ErPd₃Si₂ in Imma by DFT-r2SCAN -> volume 16.4 Å³ per atom
ZnNi₃O₄ in I4/mmm by DFT-HSE06 -> volume 9.3 Å³ per atom
indium phosphide in P4₂/mnm, (100) slab by DFT-r2SCAN (remark: on (100), nearest to In and P) -> energy of CH4's fragments side by side in r2SCAN 1.44 eV
Ag₂TaNbO₆ in C2/m, (111̄) slab by DFT-r2SCAN (remark: perhaps lowered by a distortion) -> surface energy 0.75 J/m²